{"compound": "zinc blende HgTe", "method": "DFT-r2SCAN", "lattice parameter a [Å]": 6.578, "theoretical density [g/cc]": 7.658, "average distance from each atom to its closest neighbor [Å]": 2.848, "minimum interatomic distance [Å]": 2.848, "measured": "a = 6.453 Å (zincblende, 300 K), density 8.08 g/cm³ (single crystal, 298 K)"}